Simulation summary

PbSSeSn (space group Pm, No. 6), under uniaxial strain of -2.25% in the [010] direction; TPSS; electron effective mass: 0.18 m_e